Calculated properties

RPBE gives sigma-5 (310)[001] symmetric tilt grain boundary in fcc Ag with Ga impurity (area per solute atom of 1.07 nm²) (remark: the same calculation in r2SCAN missed its lab check) a segregation energy from a substitutional site in bulk Ag (negative if bound) (most stable site) of -0.22 eV.